Within HISS + transition-state theory with r²SCAN prefactors, oxygen vacancy in 1:4:1 amorphous In-Ga-Zn oxide (In:Ga:Zn cation ratio) (independent structural model 4 with 174 atoms) (remark: a learned potential made the glass; not checked against measurements) is found to have a common logarithm of the defect's effective diffusion coefficient in cm² s⁻¹, 100 °C, E_F = E_C, trapping at charge 0 included of -34.5, a common logarithm of the defect's effective diffusion coefficient in cm² s⁻¹, 200 °C, E_F = E_C, trapping at charge 0 included of -27.2, a common logarithm of the defect's effective diffusion coefficient in cm² s⁻¹, 300 °C, E_F = E_C, trapping at charge 0 included of -22.5 and a common logarithm of the defect's effective diffusion coefficient in cm² s⁻¹, 400 °C, E_F = E_C, trapping at charge 0 included of -19.2.
Within HSE06 + transition-state theory with r²SCAN prefactors, interstitial H in amorphous In2O3 (180-atom sample no. 7) (remark: a learned potential made the glass; the activation energy is too high, to judge by measurements) is found to have a common logarithm of the defect's diffusion coefficient in cm² s⁻¹, charge state +1, 100 °C of -18.2, a common logarithm of the defect's diffusion coefficient in cm² s⁻¹, charge state +1, 200 °C of -14.6, a common logarithm of the defect's diffusion coefficient in cm² s⁻¹, charge state +1, 300 °C of -12.3 and a common logarithm of the defect's diffusion coefficient in cm² s⁻¹, charge state +1, 400 °C of -10.8.
a-In-Ga-Zn-O (In:Ga:Zn = 1:3:2) containing an H_i defect (independent structural model 8 with 168 atoms) was studied in DD-PBE0 + transition-state theory with r²SCAN prefactors (remark: a learned potential made the glass; the activation energy is too high, to judge by measurements), where its common logarithm of the defect's effective diffusion coefficient in cm² s⁻¹, 100 °C, E_F = E_C, trapping at charge -1 included equals -29.3, its common logarithm of the defect's effective diffusion coefficient in cm² s⁻¹, 200 °C, E_F = E_C, trapping at charge -1 included equals -23.3, its common logarithm of the defect's effective diffusion coefficient in cm² s⁻¹, 300 °C, E_F = E_C, trapping at charge -1 included equals -19.4 and its common logarithm of the defect's effective diffusion coefficient in cm² s⁻¹, 400 °C, E_F = E_C, trapping at charge -1 included equals -16.7.
Within r²SCAN + transition-state theory, an O vacancy in amorphous InGaZnO4 (cooled at 3 K/ps) (168-atom sample no. 2) (remark: a learned potential made the glass; not checked against measurements; corrected for the glass's own relaxation) is found to have a common logarithm of the defect's effective diffusion coefficient in cm² s⁻¹, 100 °C, E_F = E_C, trapping at charge 0 included of -18.0, a common logarithm of the defect's effective diffusion coefficient in cm² s⁻¹, 200 °C, E_F = E_C, trapping at charge 0 included of -14.2, a common logarithm of the defect's effective diffusion coefficient in cm² s⁻¹, 300 °C, E_F = E_C, trapping at charge 0 included of -11.8 and a common logarithm of the defect's effective diffusion coefficient in cm² s⁻¹, 400 °C, E_F = E_C, trapping at charge 0 included of -10.0.